DFT results

At the DFT (PBEsol) level, a coherent rutile TiO2/SnO2 multilayer with periodic (110) stacking (P2/m phase, 2/1 cation-layer periodicity, no external stress) (remark: not checked against measurements; the rutile cell can't hold a distortion that may lower it) shows a computed band gap Eg of 2.05 eV. At the DD-PBE0 on HSE06 geometries level, Al in an interstitial position (Al_i) in diamond cubic Si (charge +2, spin 1/2, about Td symmetry, nucleus: Si with 4 Si at 2.35 to 2.36 Å, 4.85 Å from the atom with the most spin, mean of 4 alike) shows a net spin within the atom's Voronoi cell of 0.050 electrons. According to transition-state theory on r²SCAN+rVV10, the reaction Si2Cl6 → Si(SiCl3)Cl2* + Cl* at a full inhibitor layer of butanethiol (bound by BuSH → C4H9S* + ½ H2; 6.1 per nm²), less one molecule per cell, on clean Cu(111) surface (1.48 nm² surface unit cell, gas-phase pressure of 10 Pa) (remark: not checked against measurements; a product has no bond to the surface, and might desorb; the product can fall back, so it assumes a further step that takes 1 s; with estimated vibrations) has a log10(r_net / s⁻¹) per site at 250 °C, competing reactions neglected of -15.7, a log10(r_net / s⁻¹) per site at 400 °C, competing reactions neglected of -15.0 and a log10(r_net / s⁻¹) per site at 550 °C, competing reactions neglected of -14.5. According to HSE06 on r²SCAN geometries, a Zn atom (bonded to 4 O; 2.44 Å from the defect) at interstitial H (charge -1; as a hydroxyl; nearest metals Zn at 2.4 Å, In at 2.7 Å, Zn at 2.8 Å, In at 2.9 Å and In at 2.9 Å) in amorphous InGaZnO4 with a low mass density of 5.24 g cm⁻³ (remark: such values missed their lab check; a learned potential made the glass; it may ionize in a larger cell; metals trap two of the electrons, and in HSE06 such forms are almost never as stable as charge +1) has a ⁶⁷Zn quadrupolar coupling constant C_Q of 25.2 MHz. At the hybrid DFT (HSE06) level, Ti-for-Hf substitution in a monoclinic HfO2(010) stack with TiN(001) electrodes on both sides (interface 1, m-HfO2 side, 10.6 Å from the electrode's surface plane, site bonded to 7 O, 9.4×10¹³ /cm²) (remark: one site in one model) shows a defect charge state with EF aligned to the electrode Fermi level of -1 e, a defect-to-electrode electron transfer (Bader charge analysis) of -0.47, a shortest interatomic distance from the Ti atom to a bonded neighbor, O of 1.98 Å and a titanium Bader charge of 2.10 e. According to PBE0-D3(BJ), gaseous SiH2(NCMe) (NCMe: acetonitrile) has a dipole moment of the molecule, μ of 7.08 D, an orbital energy of the HOMO of -5.19 eV, a computed ε_LUMO − ε_HOMO of 4.43 eV, an E_ZPVE of 162.1 kJ mol⁻¹, a standard molar entropy at 298 K of 321 J/(mol K) and a harmonic IR peak position of the most intense band of 2044 cm^-1. According to hybrid DFT (HSE06), a Hf atom occupying an In lattice site (Hf_In) in bixbyite In2O3 [Ia-3, no. 206] (C2 site of the In sublattice, net charge +1) has a smallest eigenvalue of the on-site force-constant matrix of Hf of 22.9 eV/Å², an intermediate principal on-site spring constant k_mid of hafnium of 24.0 eV/Å² and an on-site spring constant k_max of hafnium in the direction of greatest stiffness of 24.3 eV/Å². At the LAK level, h-HfRuP (at the r2SCAN equilibrium geometry) shows a mean Fermi velocity vF of 3.06 ×10⁵ m/s. At the transition-state theory on r²SCAN+rVV10 level, the reaction Ru(EtCp)(dmpd) → C14H19Ru* + H* (by C-H scission; Ru(EtCp)(dmpd) = (2,4-dimethylpentadienyl)(ethylcyclopentadienyl)ruthenium) on bare Ru(0001) (1.01 nm² cell, gas at 10 Pa) (remark: this method missed its lab check on sticking probabilities; a lower path may exist) shows a log10(k_rev/s⁻¹) at 250 °C of 4.8 and a log10 γ (γ = reaction probability per collision) at 250 °C of 0.0. According to ωB97M(2)//PBE0-D3(BJ), the gas-phase reaction Zr(N(CH3)2)3Cp → Zr(CH3NCH2)(N(CH3)2)Cp + HN(CH3)2 (remark: not checked against measurements) has a heat of reaction, ΔH, at 298 K of 204.4 kJ mol⁻¹. According to ωB97M-V/C-PCM//B3LYP-D4, Mo-O cleavage by aqueous HO2⁻ (O-O bond preserved) in a MoO2(OH)-OMoO2OH cluster representing MoO3 (with 3 extra explicit water molecules and 1 M etchant, route where the new group first attaches to the metal) (remark: this method missed its lab check; the vibrations don't confirm a saddle; the metal has fewer neighbors than in many solids, so may react far more easily than its film; the metal may hold too few waters; ωB97M-V's barriers on metals are below measured ones; forms with a further bridge, which can be much lower, were left out) has a Gibbs free energy of activation ΔG‡ at 25 °C for the greatest climb from the reactants or any previously reached minimum of 43.3 kJ mol⁻¹ and a log10 of the pseudo-first-order Eyring rate constant per bond in s⁻¹ at 25 °C and 1 mol/L etchant of 5.2. According to rev-vdW-DF2//r²SCAN+rVV10, the etch step (*Ge)2(*GeH)GeH + HF(g) + HF(g) → (*Ge)2(*GeH)GeF + HF(g) + H2(g) (HF replacing H, with a second HF as the proton's relay) on hydrogen-passivated Ge(100)-2×1 surface with one hydrogen atom on each dimer atom (A_cell = 1.28 nm²) (remark: not checked against measurements) has a coadsorption energy E_coads of both reactant molecules (negative = bound) of -0.54 eV, an E(separated products) − E(separated reactants) of -0.40 eV, an energy of reaction from infinitely separated reactants to surface-bound products prior to desorption of -0.97 eV and a combined desorption energy of the two volatile products of 0.57 eV. According to DFT (r2SCAN), migration of the H interstitial in hexagonal La2O3 [P-3m1, no. 164] (path: the lowest for long-range travel within one plane, charge -1) (remark: not checked against measurements) has an Em(ΔV/V0 = -1.5%, hydrostatic strain) of 1.424 eV, an Em(ΔV/V0 = +1.5%, hydrostatic strain) of 1.171 eV, a diffusion barrier at -2% equibiaxial strain in the (001) plane of 1.151 eV, a diffusion barrier at +2% equibiaxial strain in the (001) plane of 1.400 eV, an Em under [100] uniaxial stress at -1% strain (most favourable orientation) of 1.232 eV and an Em under [100] uniaxial stress at +1% strain (most favourable orientation) of 1.212 eV. At the DD-PBE0 on HSE06 geometries level, a Cr atom occupying a Ga lattice site (Cr_Ga) in beta-Ga2O3 (charge 0, spin 3/2, on the Ga site with 6 O at a mean 2.00 Å, about Cs symmetry, nucleus: Ga with 4 O at 1.83 to 1.87 Å, 3.35 Å from the atom with the most spin, mean of 2 alike) (remark: the isotropic part lacks core polarization) shows a Fermi contact term for ⁶⁹Ga of 10.9 MHz and a dipolar hyperfine coupling T(⁶⁹Ga) (A∥ = A_iso + 2T) of 0.81 MHz. According to r²SCAN+rVV10//rev-vdW-DF2, NH3 adsorbed on Mo(110) precovered with 1.7 C6H6 per nm² (1.75 nm² cell) (remark: the same calculation in rev-vdW-DF2 missed its lab check on clean surfaces; the clean surface's cell may differ in width) has a ΔE_ads relative to the clean surface (positive = weaker adsorption) of 0.30 eV. According to DFT (PBEsol), a 2-atom Rh cluster on bare rutile TiO2(110) (lowest form found, unreacted with the surface) (remark: the same calculation in r2SCAN+rVV10 missed its lab check; depends on the slab's thickness) has an energy gain per atom on clustering of isolated adatoms (positive if clustering is favorable) of 0.82 eV, an energy cost of splitting off one atom as an isolated adatom of 1.65 eV, an excess energy per atom relative to the bulk metal of 2.65 eV and an energy released per atom on forming the adsorbed cluster from free gas-phase atoms (positive if exothermic) of 4.02 eV. According to r²SCAN+rVV10//rev-vdW-DF2, TiCpNCl2 adsorbed on N/Ti-terminated TiN(100) (remark: the same calculation in rev-vdW-DF2 missed its lab check) has a reaction energy of formation from solid titanium and the gases CH4, HCl, NH3 and H2 of 0.42 eV. According to r²SCAN with HSE06 band edges + a hydrogenic model with r²SCAN's band mass, interstitial H in wurtzite InN [P63mc] (remark: an unsure finite-size correction; this method missed its lab check) has a (+/0) CTL above the VBM of 0.67 eV and a (+/0) CTL below the CBM of 0.01 eV. According to r²SCAN+rVV10, a capacitor at V = 0 (film: wurtzite AlN (0001), both electrodes: TiN (111) with Ti termination) (tFE = 10 cation layers, B1-TiN strained to the FE lattice, abrupt monodomain model, layer 1 at the interface P points away from) (remark: not checked against measurements) has a cation ⟨q_Bader⟩ in cation layer 1 of 2.39 e, a cation ⟨q_Bader⟩ in cation layer 2 of 2.40 e, a cation ⟨q_Bader⟩ in cation layer 3 of 2.40 e, a cation ⟨q_Bader⟩ in cation layer 4 of 2.40 e, a cation ⟨q_Bader⟩ in cation layer 5 of 2.40 e and a cation ⟨q_Bader⟩ in cation layer 6 of 2.40 e. At the transition-state theory on rev-vdW-DF2//r²SCAN+rVV10 level, the reaction Mo(NMe2)4 → Mo(NMe2)3* + NMe2* (Mo(NMe2)4 = tetrakis(dimethylamido)molybdenum) at a full inhibitor layer of butanethiol (bound by BuSH → C4H9* + S* + ½ H2; 2.7 per nm²), less one molecule per cell, on clean W(110) surface (1.48 nm² surface unit cell, gas-phase pressure of 10 Pa) (remark: not checked against measurements; from a constrained structure, not a true saddle; its electronic state is in doubt; the inhibitors move aside, over an unknown barrier; the top may be a constrained point on the way into the layer; with estimated vibrations) shows a log10(r_net / s⁻¹) per site at 150 °C, competing reactions neglected of -9.9, a log10(r_net / s⁻¹) per site at 250 °C, competing reactions neglected of -9.1 and a log10(r_net / s⁻¹) per site at 350 °C, competing reactions neglected of -8.5. At the DD-PBE0 level, F-doped amorphous In-Zn-O (one F_O, In:Zn = 1:1) (remark: a learned potential made the glass; not checked against measurements; the sites that gave a value needn't be typical) shows an RMS deviation of the O vacancy filling reaction energy from its site average (source ½F2, q = 0 unfilled and +1 filled, electron chemical potential at the CBM) of 0.39 eV. According to transition-state theory on optB88-vdW//r²SCAN+rVV10 (no better than guessing on published processes), the initial uptake of tricarbonyl(trimethylenemethane)ruthenium after the inhibitor acetic acid (100 Pa; a full layer wherever it stays) on Si(100)-(2×1), with one H on each dimer atom versus amorphous SiO2 with 4.1 OH per nm² (precursor at 10 Pa) (remark: r2SCAN+rVV10 missed its lab check on sticking probabilities; first steps on ideal surfaces, not a film's selectivity; one patch of a glass that a learned potential made; the limits are for a further step that takes 1 s or no time; the reference surface relaxed to a lower form; the slab has a lower form; this approach missed its lab check on selectivity; uptake on H-terminated Si is rough; uptake on SiO2 may be too high) has a decadic logarithm of the rate of uptake on H-terminated Si normalised to that on SiO2 (lower bound, 150 °C) of 0.4 and an upper limit of log10 selectivity (ratio of uptake rates) for H-terminated Si over SiO2 at 150 °C of 1.9. According to r²SCAN+rVV10, the reaction Si-H + HF → Si-F + H2 of one molecule with one Si-H bond in hydrogenated amorphous silicon carbide (a-SiC:H, 42 at.% H, Si40C44H60 cell) (search over bonds of this kind, lowest result) (remark: this method missed its lab check on reaction energies; the glass is a bond-switching model) has a reaction energy (relative to the gas-phase molecule and pristine glass, by-product in the gas phase, negative if exothermic) of -1.56 eV. According to scalar-relativistic MP2, the Ag–Pb pair (neutral atoms, isolated) (lowest state identified, atoms colliding head-on, vs. initial relative kinetic energy) (remark: not checked against measurements; lacks spin-orbit coupling, which matters here) has an apsis of the collision at 1 eV of 2.066 Å, an apsis of the collision at 3 eV of 1.959 Å, an apsis of the collision at 10 eV of 1.769 Å, an apsis of the collision at 30 eV of 1.546 Å and an apsis of the collision at 100 eV of 1.277 Å.